Computed values

- tetragonal RaBaPbO4 (P4/mmm): TASK theoretical min. direct gap minus Eg (TASK mGGA) 0.50 eV
- AlB2-type MnB2 (P6/mmm): r²SCAN formation energy per atom -0.34 eV atom⁻¹ [measured: formation enthalpy = -94.14 kJ/mol (298 K)]
- CsCoO2 (C2/c): r2SCAN+U formation energy per atom -1.31 eV atom⁻¹
- orthorhombic ZnCrF7 (Imma): r2SCAN+U volume 13.8 A^3/atom
- tetragonal ZrNbGe (P4/nmm): r²SCAN formation energy per atom -0.77 eV atom⁻¹
- tetragonal YV4P2 (P42/mnm): r²SCAN (remark: the magnetic order is undecided) total magnetic moment per atom 0.00 μ_B/atom
- monoclinic KCoS2 (C2/c): r²SCAN volume 23.9 A^3/atom
- tetragonal PbCu2O4 (I41/a): r²SCAN theoretical minimum vertical gap between the valence and conduction bands 0.11 eV
- triclinic MgSO4·5H2O (P-1): DD-r2SCANH theoretical band-gap energy 10.36 eV
- triclinic MgHgCoWO6 (P1): r2SCAN+U formation energy per atom -1.78 eV atom⁻¹
- Sr2MnTcO6 (I4/m): r2SCAN+U crystallographic density Dx 5.82 g/cm3, DOS(EF) 0.369 per eV per atom
- orthorhombic Ag2PdBr2Cl4 (Pnnm): r²SCAN formation energy per atom -0.54 eV atom⁻¹